Calculated properties

Task: estimate the SOGGA11 result for Pt6CuNi3Al6 (space group I4mm).
Answer: density of states within about 0.4 eV of the Fermi level 0.465 states/eV per atom